The reaction O-H* + ZrCp(NMe2)3 → O-Zr(C5H5)(NMe2)2* + HNMe2 (first ligand exchange) on chlorinated α-Al2O3(0001), with 5.1 terminal Cl and 5.1 bridging OH per nm² (1.37 nm² cell) was studied in HSE06-D3(BJ)//r2SCAN+rVV10 (remark: not checked against measurements), where its reaction energy to the adsorbed product state, referenced to the separated reactants, before desorption equals 1.33 eV. The reaction SiH3(NiPr2) → SiH3* + NiPr2* (dissociative adsorption) on bare HfO2(-111) in the monoclinic phase (1.31 nm² supercell) was studied in r2SCAN+rVV10, where its surface-normal dipole change per cell (outward positive), from the surface before the step to the adsorbed products equals 0.18 e Å. Within HSE06 on r2SCAN geometries, a Ga atom (bonded to 5 O; 2.66 Å from the defect) at an O vacancy with one H 3.6 Å away (charge -1; as H on metal; the missing O was bonded to 1 In, 2 Ga and 1 Zn; the metals nearest to the vacant site are Ga at 1.3 Å, In at 1.7 Å, Zn at 2.7 Å, Ga at 3.1 Å and Zn at 3.3 Å) in amorphous In-Ga-Zn-O (In:Ga:Zn = 2:1:3) (remark: such values missed their lab check; a learned potential made the glass; metals trap two of the electrons, and in HSE06 such forms are almost never as stable as charge +1) is found to have a ⁷¹Ga quadrupole coupling C_Q (eQV_zz/h) of 26.0 MHz. Within TASK on r2SCAN geometries, MgZnO2 (Pmc21) with Ga on 6.25% of the Mg sites (1.3×10²¹ cm⁻³) (ordered alloy, periodic array of neutral dopants, at the undoped r2SCAN lattice, no spin-orbit coupling) (remark: not checked against measurements) is found to have a valence-band shift ΔEv relative to the undoped crystal, aligned at the host cores of -0.038 eV, an unfolded spectral weight of the valence band maximum of 97 %, a projection of the VBM state onto Ga of 0.2 %, a ΔE_CBM (doped minus undoped, host cores aligned) of -0.256 eV, a retained spectral weight at the conduction band minimum (CBM) of 96 % and a Ga character of the CBM of 4.7 %. the reaction Rh(CH2CHCHCH2)(Cp)* → Rh(cyclo[CCHCHCHCH])(CH2CHCHCH2)* + H* on Rh(111) precovered with 12.7 H per nm² (surface cell area 1.57 nm²) was studied in rev-vdW-DF2 (remark: the barrier may be too high, as the path starts above the reactants' lowest state), where its C-H separation at the saddle point for the dissociating bond equals 1.36 Å, its magnitude of the imaginary vibrational wavenumber at the saddle point, slab kept rigid equals 202 cm^-1, its net Bader charge on the adsorbate in the activated complex equals 0.22 e and its ZPE correction to Ea,fwd equals -0.18 eV. An O atom (bonded to 3 In; 3.54 Å from the defect) at an O vacancy (charge 0; the missing O was bonded to 4 In; nearest metals In at 1.8 Å, In at 1.9 Å, In at 2.2 Å, In at 2.9 Å and In at 3.5 Å) in amorphous In2O3 was studied in HSE06 on r2SCAN geometries (remark: such values missed their lab check; a learned potential made the glass; it may ionize in a larger cell), where its ¹⁷O NMR quadrupolar coupling parameter C_Q equals 5.27 MHz. Within PBEsol ΔSCF on r2SCAN+rVV10 geometries, a Cl atom (bonded to Ti of the surface; one of 2 alike) of reacted SnCl4 (split into Cl2Sn (on Si and Ti) and 2 × Cl (on Ti)) on TiSi2(001) (Strukturbericht C54, clean surface) (θ = 0.64 nm⁻²) (remark: its lab check passed, but had no case like this; the thin slab distorts; the surface is metastable, as it has a lower form; other products may be lower) is found to have a Cl 2p3/2 BE (vs. EF, one-point calibration to experiment) of 198.05 eV. A pair made of the silicon vacancy and a sulfur atom occupying a carbon lattice site in 4H-SiC (4H polytype, charge 0, spin 1, on the hexagonal site of C and the hexagonal site of Si, about Cs symmetry, nucleus: Si with 4 C at 1.83 to 1.91 Å, 1.83 Å from the atom with the most spin, mean of 2 alike, the lower in isotropic coupling's size of 2 such) was studied in PBEsol on HSE06 geometries (remark: the isotropic part lacks core polarization), where its ²⁹Si Fermi contact term equals 8.45 MHz and its anisotropic ²⁹Si hyperfine constant b (A∥ = a + 2b) equals -0.41 MHz. Intact adsorbed AlMe on clean Cu(111) (θ = 1.14 nm⁻²) was studied in r2SCAN on r2SCAN+rVV10 geometries, where its WF after adsorption equals 4.41 eV. the third transition state in the aqueous cleavage of the Si-N bond of Si(OSiH3)(NH2)2-NHSiH3 (a cluster model of silicon oxynitride) by F⁻ with NH4⁺ (3 further explicit waters, etchant at 1 mol/L, its parts already together, associative path; at this point: Si-N breaks) was studied in B3LYP-D4/C-PCM, where its Si-N bond distance (bond to the leaving group) equals 2.508 Å and its absolute value of the imaginary frequency equals 135 cm^-1. A pair made of a hydrogen interstitial and a magnesium atom occupying a hafnium lattice site in ordered Hf0.5Zr0.5O2 (space group Pc, #7) (spin-polarized, total moment 1 μB at charge state -2 and 0 μB at charge state -3) was studied in hybrid DFT (HSE06) (remark: one charge is never the lowest (negative U); the pair isn't bound at some charges; such energies were too low in their lab check), where its vertical optical transition energy for electron ionization at q = -3 equals 4.68 eV. A Cl atom (in Cl2Si; bonded to Si; one of 2 alike) of reacted SiCl4 (split into Cl2Si (on O) and 2 × Cl (on Ga)) on pristine β-Ga2O3(010) (θ = 0.73 nm⁻²) was studied in PBEsol ΔSCF on r2SCAN+rVV10 geometries (remark: not checked against measurements; the surface is metastable, as it has a lower form; other products may be lower), where its Cl 2p3/2 binding energy minus that of Cl bonded to Si in gaseous SiCl4 equals -1.11 eV. AlHF2 on Al-terminated NiAl(100) was studied in rev-vdW-DF2, where its ΔZPVE on adsorption equals 0.02 eV, its q_ads (Bader) equals -1.09 e, its Δφ on adsorption at 1.0 nm² per adsorbate equals 0.34 eV and its maximum harmonic vibrational wavenumber of the adsorbate equals 1891 cm^-1. Within r2SCAN+rVV10, the band of the antisymmetric deformation of CH3 bonded to N (3 modes per cell) at the reacting site after the step SiMe3(NMe2) → SiMe3* + NMe2* on bare GaAs(110) (cell area 1.4 nm²) (remark: the product may have lower forms) is found to have an intensity-weighted ⟨ν̃_harm⟩ of 1492 cm^-1 and a harmonic frequency of the deuterated isotopologue (D replacing H) of 1071 cm^-1. conversion of adsorbed Mo((CH3)3CN)2(N(CH3)2)2 into Mo((CH3)3CN)2(CH3NCH2)(N(CH3)2) and an H atom, both adsorbed, on molybdenum (110) precovered by 14.3 Si atoms per square nanometre (surface cell area 1.75 nm²) was studied in rev-vdW-DF2 (remark: this method missed its lab check on clean surfaces' barriers; the surface itself rearranges; an adsorbed state may be short-lived), where its reverse activation barrier from the separately adsorbed products equals 2.07 eV. Within hybrid DFT (HSE06), Al- and H-doped o-HfO2 (Pca2₁), Al on 6.25% of cation sites and H on 3.12% of anion sites (0 GPa, Hf30Al2O62H2 quasirandom supercell, single configuration, single domain, 1-axis on the long axis, 3-axis on the polarization vector as defined from cubic fluorite) (remark: not checked against measurements) is found to have a piezoelectric coefficient d33 of -2.5 pm/V, a piezoelectric coefficient d31 of -4.5 pm/V, a piezoelectric coefficient d32 of -1.2 pm/V, a piezoelectric coefficient d15 of -5.0 pm/V, a piezoelectric coefficient d24 of 5.4 pm/V and a d33,f piezo coefficient of a clamped thin film (c-axis direction) of -4.04 pm/V. the gas-phase ion-pair formation e⁻ + In(OH)(Me-amd)2 → In(Me-amd)2⁺ + OH⁻ + e⁻ (Me-amd: N,N'-dimethylacetamidinato) was studied in PBE0-D3(BJ)//ωB97X-D3(BJ) (remark: not checked against measurements), where its Eth (thermochemical, 0 K) equals 7.01 eV. Within r2SCAN+rVV10, the band of the Si-H stretch of SiH2 bonded to N and O (the lower in wavenumber of 2 such; one mode per cell) at the reacting site before the step O-H* + O-SiH2(NEt2)* → (O)2SiH2* + HNEt2 (earlier: SiH2(NEt2)2 binds at O-H and loses NEt2 as HNEt2) on amorphous InGaZnO4 slab bearing 6.9 OH per square nanometer of surface (cell area 1.2 nm²) (remark: one small patch, and a learned potential made the glass) is found to have a ⟨d⟩ of the stretching bonds of 1.497 Å and an axial component of the bond's Cartesian interatomic force constant of 14.5 eV/Å². Within PBEsol on r2SCAN geometries, lanthanum diffusing by the vacancy mechanism in tetragonal IrO2 (space group P42/mnm, #136) (substituting for Ir, as a complex with a vacant Ir site) (remark: not checked against measurements; a structure wasn't relaxed in its final electronic state; activation energies built on it missed their lab check) is found to have a migration barrier Em (∥ [001]) of 4.70 eV, an upper bound on the migration barrier for three-dimensional diffusion of 4.86 eV and an E_saddle,max (solute hops) − E_min (solute–vacancy pair) of 2.39 eV. Within transition-state theory on PBEsol with r2SCAN+rVV10's prefactor, a single Ti adatom on Ir(111) under 1.5% of biaxial compression (remark: not checked against measurements) is found to have a k_hop per path along the easiest direction (T = 25 °C) of 1e+06 s⁻¹, a k_hop per path along the easiest direction (T = 100 °C) of 2.1e+07 s⁻¹, a k_hop per path along the easiest direction (T = 250 °C) of 6.6e+08 s⁻¹ and a k_hop per path along the easiest direction (T = 400 °C) of 4.5e+09 s⁻¹. Within PBEsol ΔSCF on HSE06 geometries, an O atom (bonded to 3 Hf at 2.03 to 2.14 Å; 2.8 Å from the defect's centre; 7.2 Å into the amorphous HfO2 from the interface) at an O vacancy (charge 0; 6.6 Å into the amorphous HfO2 from the interface) in a stack of HfO2/Si(001) (remark: atoms' shifts narrowly missed their lab check; one small model of the interface) is found to have an O 1s core-electron binding energy shift (ΔCEBE), zeroed at the interior average of the amorphous HfO2 film without the defect of -0.27 eV, an initial-state term of the O 1s XPS chemical shift, measured from the mean peak position within the amorphous HfO2 layer of the model without the defect of -0.14 eV and a final-state contribution to the O 1s core-level shift relative to the mean line inside defect-free amorphous HfO2 of -0.13 eV. A C atom (in CHO2; bonded to H and 2 O) of the adsorbed product of the step OH* + HCOOH → O2CH* + H2O on rutile SnO2(110) hydroxylated to 4.7 terminal OH and 4.7 bridging OH per nm² (θ = 0.78 nm⁻²) was studied in HSE06 ΔSCF on r2SCAN+rVV10 geometries (remark: its lab check passed, but had no case like this; the product may have lower forms; less sure, as electrons probably drifted into a level that the hole pulls down), where its C 1s binding energy (referenced to the vacuum level of the adsorbate-free surface, calibrated to one measured line) equals 294.25 eV. A Zn atom (bonded to 4 O; 2.98 Å from the defect) at interstitial H (charge -1; as a hydroxyl; nearest metals Zn at 2.4 Å, Zn at 2.5 Å, Ga at 2.6 Å, Zn at 2.7 Å and Ga at 2.9 Å) in amorphous gallium-zinc oxide (1:1 Ga:Zn) was studied in HSE06 on r2SCAN geometries (remark: such values missed their lab check; a learned potential made the glass; metals trap two of the electrons), where its ⁶⁷Zn C_Q equals 29.4 MHz. Within B2GP-PLYP-D3(BJ)//ωB97X-D3(BJ), the gas-phase dissociation WCl5(NEt2) → WCl4(NEt2) + Cl (remark: not checked against measurements) is found to have a bond dissociation energy D_0 of 2.43 eV.